First-principles data

Zr2TiRh3 [P4/mmm] by SCAN+rVV10 (remark: doubtful: it includes the strain energy of another functional's geometry) -> formation energy from the elements -0.89 eV atom⁻¹
TiPtIn [P63/mmc] by DFT-PBEsol (remark: without LO-TO splitting) -> top zone-centre optical mode 246 cm⁻¹
BeOsSn [I4mm, No. 107] by LAK -> average volume per atom 14.7 A^3/atom
Cs2MnI5Br [I4mm, No. 107] by PET-OMat-S (machine-learned potential) -> formation energy from the elements -1.08 eV atom⁻¹
LaAlIn2O6 [R-3, No. 148] by r2SCAN+D3(BJ)-ATM -> ε(0) 13.4
In3Ga2Al2As7 [R3m, No. 160] by DFT-r2SCAN -> electron band mass 0.05 mₑ
Zr5Zn [P4/mmm] by r2SCAN+SOC -> average volume per atom 21.8 A^3/atom
In3As2N [I-4m2, No. 119] by PET-OMAD-S (machine-learned potential) -> average volume per atom 23.3 A^3/atom
Ba2ScNaO4 [P4/mmm, No. 123] by DFT (LDA) (remark: without LO-TO splitting) -> top zone-centre optical mode 566 cm⁻¹
Ti3Te2Se [R32, No. 155] by DFT-PBEsol -> C44 109.5 GPa, Poisson's ratio ν_H in the Hill approximation 0.225, aggregate compressional wave velocity V_P 5.433 km s⁻¹, transverse wave speed c_T in a polycrystalline solid 3.236 km s⁻¹, elastic-constant Debye temperature T_D 398.7 K
RuIrGa2 [P4/mmm, No. 123] by PET-MAD-S 1.6 (machine-learned potential) (remark: without LO-TO splitting) -> top zone-centre optical mode 239 cm⁻¹
YZrSb [P4/nmm, No. 129] by WC (remark: doubtful: it includes the strain energy of another functional's geometry) -> formation energy from the elements -0.89 eV atom⁻¹